Simulation summary

Task: estimate the PBE0-D3(BJ) result for the gas-phase reaction AlMe2(OEt) → AlMe(OEt) + Me (remark: not checked against measurements).
Answer: bond dissociation enthalpy at 298 K 331.6 kJ/mol and reaction entropy at 298 K and 1 bar 150 J/(mol K)

Task: estimate the r2SCAN-D4//PBE0-D3(BJ) result for the gas-phase reaction TaF4(OiPr) → TaF3(OiPr) + F.
Answer: bond dissociation enthalpy at 298 K 588.7 kJ/mol

Task: estimate the CCSD(T)//PBE0-D3(BJ) result for the gas-phase reaction SeH2 → SeH + H.
Answer: bond dissociation enthalpy at 298 K 328.1 kJ/mol

Q: What does ωB97M(2)//PBE0-D3(BJ) give for the gas-phase reaction GaH2(NCO) → GaH2 + NCO (remark: not checked against measurements)?
A: The bond dissociation enthalpy at 298 K is 450.1 kJ/mol.

Task: estimate the PBE0-D3(BJ) result for the gas-phase reaction AgCl(OH2) → AgCl + H2O (remark: not checked against measurements).
Answer: bond dissociation enthalpy at 298 K 71.5 kJ/mol and reaction entropy at 298 K and 1 bar 120 J/(mol K)

Q: What does PBE0-D3(BJ) give for the gas-phase reaction XeF2 → XeF + F (remark: not checked against measurements)?
A: The bond dissociation enthalpy at 298 K is 230.0 kJ/mol and the reaction entropy at 298 K and 1 bar is 151 J/(mol K).

Q: What does r2SCAN-D4//PBE0-D3(BJ) give for the gas-phase reaction B(SiH3)Cl2 → B(SiH3)Cl + Cl (remark: not checked against measurements)?
A: The bond dissociation enthalpy at 298 K is 481.5 kJ/mol.

Task: estimate the r2SCAN-D4//PBE0-D3(BJ) result for the gas-phase reaction CdEt → Cd + Et.
Answer: bond dissociation enthalpy at 298 K 28.8 kJ/mol

Task: estimate the r2SCAN-D4//PBE0-D3(BJ) result for the gas-phase reaction HfCl4(OMe2) → HfCl4 + Me2O (remark: not checked against measurements).
Answer: bond dissociation enthalpy at 298 K 65.6 kJ/mol

Q: What does ωB97M-V//PBE0-D3(BJ) give for the gas-phase reaction MoCl5(CO) → MoCl5 + CO (remark: this method missed its lab check)?
A: The bond dissociation enthalpy at 298 K is 24.0 kJ/mol, the Gibbs energy of reaction at 298 K and 1 bar is -20 kJ/mol, the Gibbs energy of reaction at 500 K and 1 bar is -50 kJ/mol and the Gibbs energy of reaction at 700 K and 1 bar is -81 kJ/mol.

Q: What does ωB97M-V//PBE0-D3(BJ) give for the gas-phase reaction Cd(NEt2)2 → Cd(NEt2) + NEt2 (remark: not checked against measurements)?
A: The bond dissociation enthalpy at 298 K is 239.9 kJ/mol, the Gibbs energy of reaction at 298 K and 1 bar is 183 kJ/mol, the Gibbs energy of reaction at 500 K and 1 bar is 142 kJ/mol and the Gibbs energy of reaction at 700 K and 1 bar is 101 kJ/mol.

Q: What does PBE0-D3(BJ) give for the gas-phase reaction W(NtBu)2Me2 → W(NtBu)2Me + Me?
A: The bond dissociation enthalpy at 298 K is 326.6 kJ/mol and the reaction entropy at 298 K and 1 bar is 170 J/(mol K).

Q: What does CCSD(T)//PBE0-D3(BJ) give for the gas-phase reaction Hf(NMe2)2 → Hf(NMe2) + NMe2 (remark: not checked against measurements)?
A: The bond dissociation enthalpy at 298 K is 403.0 kJ/mol.

Q: What does r2SCAN-D4//PBE0-D3(BJ) give for the gas-phase reaction Si(NMe2)3(OSiMe3) → Si(NMe2)3 + OSiMe3 (remark: not checked against measurements)?
A: The bond dissociation enthalpy at 298 K is 550.2 kJ/mol.

Task: estimate the r2SCAN-D4//PBE0-D3(BJ) result for the gas-phase reaction Zr(NMe2)4(AsH3) → Zr(NMe2)4 + AsH3 (remark: not checked against measurements; a ligand is only loosely held).
Answer: bond dissociation enthalpy at 298 K 11.3 kJ/mol

Q: What does PBE0-D3(BJ) give for the gas-phase reaction GeCl2(PMe3) → GeCl2 + PMe3 (remark: not checked against measurements)?
A: The bond dissociation enthalpy at 298 K is 119.7 kJ/mol and the reaction entropy at 298 K and 1 bar is 156 J/(mol K).

Q: What does CCSD(T)//PBE0-D3(BJ) give for the gas-phase reaction ZnH(OH) → ZnH + OH (remark: not checked against measurements)?
A: The bond dissociation enthalpy at 298 K is 440.1 kJ/mol.

Task: estimate the ωB97M(2)//PBE0-D3(BJ) result for the gas-phase reaction BiBr3 → BiBr2 + Br (remark: not checked against measurements).
Answer: bond dissociation enthalpy at 298 K 244.1 kJ/mol

Task: estimate the r2SCAN-D4//PBE0-D3(BJ) result for the gas-phase reaction SnCl2(PMe3) → SnCl2 + PMe3 (remark: not checked against measurements).
Answer: bond dissociation enthalpy at 298 K 111.7 kJ/mol

Task: estimate the ωB97M-V//PBE0-D3(BJ) result for the gas-phase reaction Ga(acac) → Ga + acac (acac: acetylacetonato) (remark: not checked against measurements).
Answer: bond dissociation enthalpy at 298 K 415.2 kJ/mol, Gibbs energy of reaction at 298 K and 1 bar 372 kJ/mol, Gibbs energy of reaction at 500 K and 1 bar 342 kJ/mol and Gibbs energy of reaction at 700 K and 1 bar 312 kJ/mol

Q: What does r2SCAN-D4//PBE0-D3(BJ) give for the gas-phase reaction Mo(C6H6)2 → Mo(C6H6) + C6H6 (remark: not checked against measurements)?
A: The bond dissociation enthalpy at 298 K is 344.0 kJ/mol.

Task: estimate the ωB97M-V//PBE0-D3(BJ) result for the gas-phase reaction GeH3(NHtBu) → GeH3 + NHtBu (remark: not checked against measurements).
Answer: bond dissociation enthalpy at 298 K 320.8 kJ/mol, Gibbs energy of reaction at 298 K and 1 bar 269 kJ/mol, Gibbs energy of reaction at 500 K and 1 bar 234 kJ/mol and Gibbs energy of reaction at 700 K and 1 bar 198 kJ/mol

Q: What does ωB97M(2)//PBE0-D3(BJ) give for the gas-phase reaction ScCp2(SiMe3) → ScCp2 + SiMe3 (remark: not checked against measurements)?
A: The bond dissociation enthalpy at 298 K is 231.9 kJ/mol.

Q: What does ωB97M-V//PBE0-D3(BJ) give for the gas-phase reaction Si(NMe2)3(OtBu) → Si(NMe2)2(OtBu) + NMe2 (remark: not checked against measurements)?
A: The bond dissociation enthalpy at 298 K is 426.5 kJ/mol, the Gibbs energy of reaction at 298 K and 1 bar is 363 kJ/mol, the Gibbs energy of reaction at 500 K and 1 bar is 320 kJ/mol and the Gibbs energy of reaction at 700 K and 1 bar is 278 kJ/mol.